Computed values

## intermetallic La₃Ga₃Al₈ (Immm), Pb replacing Ga (12-fold site), 1 in 9
r2SCAN meta-GGA results
DOS within ~0.4 eV of EF: 0.343 states/eV per atom

## B1 NbC, Cd replacing Nb, 1 in 16
r2SCAN meta-GGA results
DOS within ~0.4 eV of EF: 0.361 states/eV per atom

## barium platinum boride (Ba₃Pt₇B₂) (C2/m), Ga replacing B, 1 in 6
HSE06 hybrid DFT results
DOS within ~0.4 eV of EF: 0.224 states/eV per atom

## Hf3Te (I-4)
LAK results
DOS within ~0.4 eV of EF: 0.564 states/eV per atom

## Zr₃HfTi₂GeSi₂ (Amm2)
DFT-LDA results
DOS within ~0.4 eV of EF: 0.763 states/eV per atom

## titanium nitride (TiN), Lu replacing Ti, 1 in 16
PBEsol+U results
DOS within ~0.4 eV of EF: 0.384 states/eV per atom

## intermetallic Mg₅PdAl (P4/mmm)
mBEEF results
DOS within ~0.4 eV of EF: 0.344 states/eV per atom

## Sr2Cu2GeSi (P4mm)
r2SCAN meta-GGA results
DOS within ~0.4 eV of EF: 0.456 states/eV per atom

## Ag5BiTe6 (C2/m), neutral Bi-on-Te antisite (site 2 of 2), 36-atom cell
DFT (PBEsol) results
DOS within ~0.4 eV of EF: 0.477 states/eV per atom

## strontium indium nitride (Sr₄In₂N) (I4₁/amd)
HSE06 hybrid DFT results
DOS within ~0.4 eV of EF: 0.345 states/eV per atom

## MnIn2SnO6 (R-3)
r2SCAN meta-GGA results
remark: not the ground state
DOS within ~0.4 eV of EF: 0.135 states/eV per atom
spin polarization near EF: 98.72 %
largest local magnetic moment (spin contribution): 4.405 μB

## Au2Zn3Sn2 (P63/mmc), neutral Au interstitial, 42-atom cell
DFT (PBEsol) results
remark: doubtful: a label or description may not fit the structure that was computed
DOS within ~0.4 eV of EF: 0.316 states/eV per atom

## platinum palladium phosphide (PtPd₃P) (C2/m), Zn replacing Pt, 1 in 6
r2SCAN meta-GGA results
DOS within ~0.4 eV of EF: 0.391 states/eV per atom

## intermetallic RhCo₃Ni₂ (Pm)
SOGGA results
DOS within ~0.4 eV of EF: 1.139 states/eV per atom
spin polarization near EF: -46.99 %
largest local magnetic moment (spin contribution): 1.786 μB

## intermetallic MgY₂Pd₃Al₄ (P4̄m2), neutral Y on the Mg site, 40-atom cell
SOGGA11 results
DOS within ~0.4 eV of EF: 0.580 states/eV per atom

## intermetallic FeCo₃Ga₄ (P4/mmm)
r2SCAN meta-GGA results
remark: doubtful
DOS within ~0.4 eV of EF: 0.478 states/eV per atom
spin polarization near EF: -17.11 %
largest local magnetic moment (spin contribution): 2.671 μB